Simulation summary

monoclinic Pd<sub>8</sub>Cu<sub>2</sub>Sb (#12) was studied in r2SCAN meta-GGA, where its average interband ε₂ between 800 and 2500 nm equals 49.

cubic Li<sub>2</sub>MgSi (#215) was studied in r²SCAN with spin–orbit coupling, where its spin-splitting energy ΔE (VB) equals 0.00 meV, its conduction-band spin-orbit splitting Δ<sub>SO</sub> equals 0.007 eV and its magnitude of the conduction-band spin splitting equals 0.00 meV.

Li4HgCl6 (Cm) was studied in r²SCAN+rVV10, where its mercury 5d occupation number per atom equals 10, its mean energy of the filled mercury 5d states measured from the valence band edge equals -5.44 eV, its chlorine 3p occupation number per atom equals 5.7 and its mean energy of the filled chlorine 3p states measured from the valence band edge equals -1.87 eV.

BaEu2Ti2O7 (I4/mmm) was studied in r2SCAN meta-GGA, where its total magnetic moment per atom equals 0.00 μ_B/atom.

tetragonal SrAu<sub>2</sub>ZnSi (#119) was studied in r2SCAN meta-GGA, where its density of electronic states at ε<sub>F</sub> equals 0.33 per eV per atom.

Within r2SCAN meta-GGA, La3PdIn12 (P4/mmm) is found to have an EFG V<sub>zz</sub> (Pd) of -0.95 ×10²¹ V/m², an EFG asymmetry (Pd) of 0.00, a Pd NQCC (absolute value) of 15.2 MHz and a highest Pd NQR frequency of 4.56 MHz.

Within r²SCAN+rVV10 shifted to the HSE06 gap, rhombohedral Ba<sub>2</sub>P<sub>2</sub>Se<sub>6</sub> (barium hexaselenohypodiphosphate) (#148) is found to have a refractive index in the long-wavelength limit of 2.53, an optical dielectric constant of 6.39, a refractive index at 589 nm of 2.74, a birefringence in the long-wavelength limit of 0.301, a 589 nm birefringence of 0.391 and an absorption threshold for vertical transitions at α = 1 μm⁻¹ of 2.49 eV.

Sc3ZnGa2 (P4/mmm) was studied in r2SCAN meta-GGA, where its average volume per atom equals 18.5 A^3/atom.

tetragonal Pd<sub>7</sub>InBi<sub>2</sub>Te<sub>2</sub> (#139) was studied in r2SCAN meta-GGA, where its lightness (L*) equals 84, its a* equals 0.00, its CIELAB yellow-blue coordinate b* equals 6 and its C* (CIELAB color) equals 6.

Within r²SCAN+rVV10 shifted to the HSE06 gap, Ca2YbSb2 (P-3m1, No. 164) is found to have a refractive index perpendicular to the c axis at 589 nm of 3.01 and a refractive index n<sub>c</sub> at 589 nm of 2.82.

Within r2SCAN meta-GGA, dolomite-type SrMg(CO<sub>3</sub>)<sub>2</sub> is found to have a shear modulus μ of 38.2 GPa, a Young's modulus of 100 GPa, a Poisson ratio of 0.31, a mass density of 3.36 g cm⁻³, a bulk modulus of elasticity of 83.5 GPa and a universal anisotropy of 2.6.

monoclinic Ca<sub>2</sub>IrGa<sub>2</sub> (#12) was studied in r2SCAN meta-GGA, where its free-carrier plasma frequency equals 2.89 eV, its RMS Fermi velocity equals 4.11 ×10⁵ m/s, its product of electrical resistivity ρ and carrier mean free path λ equals 25.9 ×10⁻¹⁶ Ω m², its lowest Drude plasma frequency equals 1.82 eV, its largest principal plasma frequency equals 3.82 eV and its ρλ along the most favorable axis equals 15.8 ×10⁻¹⁶ Ω m².